Computed values

Si2GeO6 in C222, orthorhombic | HSE06 hybrid DFT (remark: doubtful: it includes the strain energy of another functional's geometry) | energy of mixing from SiO2 and GeO2 in the P6422 structure: 1.343 meV/atom